## Nb8CN3 (P-3m1, no. 164), neutral antisite C on the N sublattice (site 2 of 2), 48-atom cell, from the pure elements
PET-MAD-S 1.6 (machine-learned potential) results
formation energy: 0.8 eV

## Mg2FeRh4Ge (P4/mmm), neutral Ge vacancy, 32-atom cell, from the pure elements
DFT-r2SCAN results
formation energy: 4.0 eV